Simulation summary

When a surface Hf atom (bonded to 4 O and 2 F, and to S of the adsorbate; 1.0 Å below the adsorbate-free surface's top heavy atom) beside intact adsorbed H2S on monoclinic HfO₂ with a fluorinated (001) face carrying bridging fluorine at an areal density of 7.6 nm⁻² (θ = 0.95 nm⁻²) is calculated with r²SCAN ΔSCF on r²SCAN+rVV10 geometries (remark: its lab check passed, but had no case like this; one of several forms of this termination; the surface is metastable, as it has a lower form; less sure for a transition metal in a compound), the Hf 4f7/2 chemical shift referenced to the substrate's own Hf 4f7/2 line is 0.05 eV, the Hf 4f7/2 XPS shift due to initial-state effects, measured from the substrate's own peak is -0.17 eV and the final-state term of ΔEB(Hf 4f7/2) relative to the substrate peak is 0.22 eV. When a Hf atom (in C8H24HfN4; bonded to 4 N, and to Cl of the surface) of reacted Hf(NMe2)4 (turned into C8H24ClHfN4 (with Cl from the slab, on Ge)) on Ge(100)-(2×1) with two Cl atoms per dimer, one at each end (θ = 0.78 nm⁻²) is calculated with PBEsol ΔSCF on r²SCAN+rVV10 geometries (remark: not checked against measurements; other products may be lower; less sure for a transition metal in a compound), the ΔBE(Hf 4f7/2) vs. Hf bound to 4 N in Hf(NMe2)4(g) is 0.42 eV. We ran HSE06 ΔSCF on r²SCAN+rVV10 geometries on a Hf atom (in C8H25HfN4; bonded to 4 N, and to O of the surface) of reacted Hf(NMe2)4 (turned into C8H25HfN4 (with H from the slab, on O)) on Si₀.₅Ge₀.₅(100) with Si–OH and Ge–H on every dimer, alternating sides along the dimer row (θ = 0.82 nm⁻²) (remark: not checked against measurements; one random arrangement of the alloy; other products may be lower; less sure for a transition metal in a compound) and found that its ΔBE(Hf 4f7/2) vs. Hf bound to 4 N in Hf(NMe2)4(g) is -0.40 eV.